{"formula": "CuAuInAlTe4", "sg": "I-4", "case": "-0.8% biaxial strain in the (110) plane", "xc": "HSE", "calculated smallest direct gap [eV]": 0.775, "energy relative to the unstrained cell [meV/atom]": 1.133, "mean in-plane stress, positive in tension [GPa]": -0.751}